Computed values

Q: What does HSE06 give for Cd2Mg2STe3 (Cm, no. 8) (P = 0.5 GPa)?
A: The volume is 31.2 Å³ per atom.

Task: estimate the HSE06 result for normal spinel zinc orthostannate (Fd-3m, no. 227) (constrained to the Zn2PbO4 lattice).
Answer: theoretical smallest direct gap 2.191 eV

Task: estimate the PBEsol result for NaCaCoH6 (F-43m).
Answer: lowest optical phonon at the zone centre (negative if imaginary) 191.1 cm⁻¹, mean electronic relative permittivity 4.204, long-wavelength refractive index (mean over directions) 2.050 and birefringence (extraordinary less ordinary index) 0.000

Q: What does rigid-ion Morse (force field) give for rock-salt barium oxide (P = 2 GPa)?
A: The volume is 20.1 Å³ per atom.

Task: estimate the PBEsol result for ZnHg2CdTe3S (Cm, no. 8).
Answer: shear modulus (Hill average) 16.43 GPa, Young's modulus (Hill average) 44.16 GPa, highest zone-centre vibration of the computed cell 255.8 cm⁻¹, energy of mixing from CdHg2ZnTe4 and CdHg2ZnS4 in the Cm structure 25.14 meV/atom, Poisson's ratio (Hill average) 0.344 and longitudinal speed of sound in a polycrystal 3.181 km/s

Task: estimate the PET-OMAD-S (machine-learned potential) result for the Ti-Nb-V-W compound TiNbVW (F-43m, no. 216) ((001)-plane biaxial strain: +0.75%).
Answer: energy relative to the unstrained cell 0.906 meV/atom and mean in-plane stress, positive in tension 1.256 GPa

Q: What does r2SCAN give for La5YMo2O12 (lanthanum yttrium molybdenum oxide) (P1, no. 1) (remark: not the ground state)?
A: The volume is 15.9 Å³ per atom.

Q: What does r2SCAN give for zinc metagermanate (ZnGeO3) (P-1, no. 2) (constrained to the ZnTiO3 lattice)?
A: The mean distance to the nearest neighbour is 1.815 Å and the mean distance from the Ge site to its 5 nearest neighbours is 1.877 Å.

Task: estimate the LDA result for SrIrGe2 (strontium iridium germanide) (R-3m, no. 166).
Answer: density of states within about 0.2 eV of the Fermi level 0.572 states/eV per atom and mean Fermi velocity 4.246 10⁵ m/s

Task: estimate the optB88-vdW result for Al2InBN4 (P-42m, no. 111) ((001)-plane biaxial strain: +2%).
Answer: energy relative to the unstrained cell 7.860 meV/atom and mean in-plane stress, positive in tension 6.011 GPa

Q: What does PBEsol give for TaHf3CN3 (P4/mmm, no. 123)?
A: The resistivity at 300 K is 15.0 μΩ cm.

Q: What does HSE06+D3 give for HfPtS4 (hafnium platinum sulfide) (P-3m1, no. 164) ((0001)-plane biaxial strain: -2%)?
A: The lattice constant a is 3.493 Å, the lattice constant c is 11.45 Å, the density is 6.890 g/cm³, the mean distance to the nearest neighbour is 2.435 Å, the shortest distance from Pt to its first shell of neighbours is 2.363 Å and the longest distance from Pt to its first shell of neighbours is 2.363 Å.